Computed values

Formula	Space group	Case	Method	Remark	Result
electron-impact ion-pair formation from gas-phase SnCl3Br giving SnCl2Br⁺ and Cl⁻	-	-	r2SCAN-D4//ωB97X-D3(BJ)	not checked against measurements	thermochemical threshold energy at 0 K 8.48 eV
pristine Ru(0001)	-	reaction Hacac → acac* + H* (by O-H scission; Hacac = acetylacetone (enol)), 1.01 nm² supercell	RPBE//r2SCAN+rVV10	not checked against measurements	reaction energy (from the separated reactants to the adsorbed products, with the surface annealed) 0.02 eV
SnCl4 on hydroxylated α-quartz SiO2(0001) with 9.7 geminal (Q2) silanols per nm²	-	molecular adsorbate, areal density 0.70 nm⁻²	r2SCAN+rVV10	-	shortest bond from adsorbate Sn to surface O 2.37 Å; shortest hydrogen bond (O-H···Cl, from the surface's H to the acceptor) 2.40 Å; largest change in Sn-Cl bond length on adsorption 0.046 Å
SiO2 on the polar faces of 4H-SiC	-	interstitial C (charge 0; 2.2 Å into the amorphous SiO2 from the interface at the C face (000-1) of 4H-SiC; nearest its centre are C at 0.0 Å, O at 1.2 Å and Si at 1.9 Å) in a stack	PBEsol on HSE06 geometries	atoms' shifts narrowly missed their lab check; one small model of the interface; atoms move off their sites	initial-state O 1s binding-energy shift caused by the defect (one atom 3.0 Å from the defect's centre, the higher in value of 2 sorts there) 0.10 eV; initial-state Si 2p binding-energy shift caused by the defect (one atom 3.1 Å from the defect's centre) 0.08 eV; initial-state O 1s binding-energy shift caused by the defect (one atom 3.2 Å from the defect's centre) -0.07 eV; initial-state C 1s binding-energy shift caused by the defect (one atom 3.2 Å from the defect's centre) 0.10 eV; initial-state C 1s binding-energy shift caused by the defect (one atom 3.3 Å from the defect's centre) 0.13 eV; initial-state O 1s binding-energy shift caused by the defect (one atom 3.4 Å from the defect's centre) 0.10 eV
neutral complex [Ta(C4H5NO4)(OH)3] in water	-	distorted octahedral, singlet, ligand bound by 1 amine N and 2 carboxyl O; ligand, in any protonation state: L-aspartate	B3LYP-D4/C-PCM with no outer waters	-	highest harmonic wavenumber 3829 cm-1
amorphous indium gallium zinc oxide with an atomic ratio of In:Ga:Zn = 1:4:1	-	Ga atom (bonded to 4 O; 3.04 Å from the defect) at interstitial H (charge +1; as a hydroxyl; nearest metals In at 2.5 Å, In at 2.7 Å, Ga at 3.0 Å, In at 3.2 Å and In at 3.3 Å)	HSE06 on r2SCAN geometries	such values missed their lab check; a learned potential made the glass	quadrupole coupling C_Q of ⁷¹Ga -17.4 MHz
cobalt disilicide	Fm-3m, #225	fluorite-type structure, under a constant hydrostatic pressure of 4 GPa, in shear on (001) along [110], other stresses relaxed, stress and strain counted from the hydrostatic state	r2SCAN	past the first instability in r2SCAN	distance between the Si-Si neighbours that the load stretches most (at 14% shear strain) 2.846 Å
gas-phase dissociative ionization e⁻ + Ge(dmamp) → Ge + dmamp⁺ (rearranged) + 2 e⁻	-	dmamp: 1-dimethylamino-2-methyl-2-propoxo	B2GP-PLYP-D3(BJ)//ωB97X-D3(BJ)	not checked against measurements; an atom's spin-orbit lowering may be too small	thermochemical threshold energy at 0 K 9.02 eV
amorphous indium gallium zinc oxide with an atomic ratio of In:Ga:Zn = 3:1:1	-	Zn atom (bonded to 4 O; 3.76 Å from the defect) at an O vacancy (charge +2; the missing O was bonded to 2 In and 1 Zn; nearest metals In at 2.6 Å, In at 2.6 Å, Zn at 2.9 Å, Ga at 3.1 Å and In at 3.5 Å)	r2SCAN	such values missed their lab check; a learned potential made the glass; includes a lasting rearrangement of the glass; the sign means little, as η is near 1	quadrupole coupling C_Q of ⁶⁷Zn -20.6 MHz; field-gradient asymmetry η 0.98
hexagonal gallium nitride	-	hydrogen-vacancy pair (H_i–V_Ga), charge 0, spin 1, about Cs symmetry, nucleus: Ga with 4 N at 1.89 to 1.98 Å, 4.7 Å from the atom with the most spin	r2SCAN on HSE06 geometries	-	quadrupole coupling eQVzz/h of ⁶⁹Ga -18.8 MHz; net spin on the atom (in its Voronoi cell) 0.002 electrons
SrCd2	Imma	r2SCAN structure, axes a < b < c	LAK	-	mean Fermi velocity 6.10 ×10⁵ m/s
anation of [Al(H2O)6]³⁺ by C2H3O2⁻ in aqueous medium to yield [Al(C2H3O2)(H2O)5]²⁺ and H2O	-	ligand, in any protonation state: acetate	PBE0-D3(BJ)/SMD//B3LYP-D4 with no outer waters	the same calculation in ωB97M-V/SMD missed its lab check; the method's mean absolute error on like measurements is 8.8 log units	log10 of the binding constant at 25 °C 14.3
H-terminated Si(100)-(2×1) (one H per dimer atom) vs. a-SiO2 (4.1 OH/nm²)	-	initial uptake of bis(cyclopentadienyl)dihydridomolybdenum with no inhibitor, 10 Pa precursor partial pressure	transition-state theory on r2SCAN+rVV10 (no better than guessing on published processes)	this method missed its lab check on sticking probabilities; first steps on ideal surfaces, not a film's selectivity; one patch of a glass that a learned potential made; the slab has a lower form; this approach missed its lab check on selectivity; uptake on H-terminated Si is rough; uptake on SiO2 may be too high	log10 of the uptake rate on H-terminated Si over that on SiO2 (350 °C) -6.5
the reaction IrH(PF3)2* → Ir(PF3)2* + H* on Si-terminated IrSi(011) (axes b < a < c)	-	-	harmonic transition-state theory on RPBE//rev-vdW-DF2	-	log10 of the forward rate constant in s⁻¹ (200 °C) 8.6; log10 of the forward rate constant in s⁻¹ (300 °C) 9.4; log10 of the forward rate constant in s⁻¹ (400 °C) 10.0; log10 of the backward rate constant in s⁻¹ (300 °C, per site at unit coverages) 11.2
(111) face of silicon with every top atom singly terminated by hydrogen and a subsequent HCl loading of 2.6 nm⁻²	-	recoil ejection of H from the surface, momentum imparted along the outward normal to H lying 0.70 Å below the uppermost atom and held to the surface by 1 H-Si bond, 1.15 nm² surface cell at 0 K	r2SCAN+rVV10 on r2SCAN geometries	the same calculation in r2SCAN missed its lab check on differences between elements' cohesive energies	frozen-atom removal energy (to take neutral H far away with every atom frozen) 3.62 eV
amorphous SiOCN with 11% H (modelled as Si40O40N18C10H14)	-	one Xe atom, at one cell's lowest site, centred 2.91 Å from the nearest atom of the undisturbed glass, closest contact Xe to H 2.91 Å	rev-vdW-DF2 on r2SCAN+rVV10 geometries	not checked against measurements; the glass is a bond-switching model	solution energy (from the free gas, negative if bound) -0.38 eV